- melt-quenched amorphous InGaZnO4 (quench rate 3 K/ps), In atom (neighbours O at 2.05, 2.07, 2.10 and 2.20 Å; nearest metal Ga at 2.98 Å; 2.12 Å from the defect) at an O vacancy (charge +1; the missing O was bonded to 2 In, 1 Ga and 1 Zn; nearest metals Ga at 1.6 Å, Zn at 2.0 Å, In at 2.1 Å, In at 2.5 Å and Zn at 3.3 Å): HSE06 on r2SCAN geometries (remark: a learned potential made the glass; this form is never the stable one in HSE06) net s spin on the atom (in its PAW sphere) 0.017 electrons, net p spin on the atom (in its PAW sphere) 0.028 electrons, net d spin on the atom (in its PAW sphere) 0.013 electrons